First-principles data

Calculations on the reactant complex of the gas-phase oxidative addition Ru(CH3)Cp(CO) + CH3OH → RuH(CH3O)(CH3)Cp(CO) (singlet) with PBE0-D3(BJ)//ωB97X-D3(BJ) (remark: not checked against measurements) yield an enthalpy relative to the separated reactants at 298 K of -72.4 kJ mol⁻¹. Calculations on the reactant complex of the gas-phase ligand exchange WH2Cp2 + Al(N(CH3)2)3 → WH(N(CH3)2)Cp2 + AlH(N(CH3)2)2 (singlet) with PBE0-D3(BJ)//ωB97X-D3(BJ) (remark: not checked against measurements) yield an enthalpy relative to the separated reactants at 298 K of -61.6 kJ mol⁻¹. Calculations on the reactant complex of the gas-phase protolysis WO(NH2)3Cl + NH3 → WO(NH2)4 + HCl (singlet) with PW6B95-D3(BJ)//ωB97X-D3(BJ) (remark: not checked against measurements) yield an enthalpy relative to the separated reactants at 298 K of -33.1 kJ mol⁻¹. Calculations on the reactant complex of the gas-phase protolysis SiH2(N(CH3)2)(OH) + H2O → SiH(N(CH3)2)(OH)2 + H2 (singlet) with PBE0-D3(BJ)//ωB97X-D3(BJ) (remark: not checked against measurements) yield an enthalpy relative to the separated reactants at 298 K of -28.8 kJ mol⁻¹. With PBE0-D3(BJ)//ωB97X-D3(BJ), we obtain for the reactant complex of the gas-phase protolysis Ni(Me-amd)2 + N2H4 → Ni(Me-amd)(NH2NH) + HMe-amd (singlet; HMe-amd: N,N'-dimethylacetamidine, Me-amd: N,N'-dimethylacetamidinate) (remark: not checked against measurements) an enthalpy relative to the separated reactants at 298 K of -39.0 kJ mol⁻¹. With r2SCAN-D4//ωB97X-D3(BJ), we obtain for an intermediate of the gas-phase ligand exchange Ta((CH3)3CN)(N(CH3)2)3 + SiH2Cl2 → Ta((CH3)3CN)(N(CH3)2)2Cl + SiH2ClN(CH3)2 (singlet, with both the old and the new bonds) (remark: not checked against measurements) an enthalpy relative to the separated reactants at 298 K of -36.0 kJ mol⁻¹. Calculations on the reactant complex of the gas-phase abstraction Sc(Me-amd)3 + CH3 → Sc(CH3NC(CH3)NCH2)(Me-amd)2 + CH4 (doublet; Me-amd: N,N'-dimethylacetamidinate) with PBE0-D3(BJ)//ωB97X-D3(BJ) (remark: not checked against measurements) yield an enthalpy relative to the separated reactants at 298 K of -10.8 kJ mol⁻¹. With r2SCAN-D4//ωB97X-D3(BJ), we obtain for the reactant complex of the gas-phase protolysis WO2Cl2 + (CH3)3CNH2 → WO2((CH3)3CNH)Cl + HCl (singlet) (remark: not checked against measurements) an enthalpy relative to the separated reactants at 298 K of -93.4 kJ mol⁻¹.